Simulation summary

compound	functional	energy relative to the initial configuration [eV]
Si: silicon with 1 H added and 2 Si removed, in charge state −1, structure dafea8	PBEsol	-0.55
HfO2: polar orthorhombic HfO2 with 1 La and 2 O added, and 1 Hf removed, in charge state −1, structure 5f8e46	PBEsol	1.40
GaAs: GaAs with 3 As removed, in charge state −1, structure 10a554	PBEsol	-0.30
SiO2: α-quartz with 2 C, 1 O and 2 H added, structure 276b90	PBEsol	-0.03